Simulation summary

[PBEsol+D3] Ba3 Sr1, (001)-oriented slab, approximately 14 Å thick, {110} in cubic notation, with mercury replacing the outermost barium: near-Fermi-level density of states (DOS, window half-width ≈ 0.2 eV) = 1.296 states/eV per atom